First-principles data

Compound; Symmetry; Method; Mean interlayer distance [Å]
Pt1 S3 Se1 Sn1; Pm, monoclinic; PBE+D3(BJ); 5.353
Hf2 S6 Sn1; C2/m, monoclinic; r²SCAN+D3(BJ); 5.910